{"formula": "BH3(ads) → BH2(ads) + H(ads) on Ir(211) at a F precoverage of 14.6 nm⁻²", "case": "in-plane cell area 1.09 nm²", "xc": "rev-vdW-DF2", "remark": "the layer has a lower arrangement that the search missed; the barrier may be far too high, as the path may not begin at the reactant's lowest pose; the saddle has no imaginary mode on a rigid slab; the layer rearranges into a higher form than its reference, and a lower one may exist; the saddle is mainly another motion than the bond's breaking", "length of the breaking B-H bond in the transition state [Å]": 1.39, "net atomic Bader charges summed over the adsorbate in the transition state [e]": 0.39, "ZPE(TS) − ZPE(reactant state) [eV]": -0.02}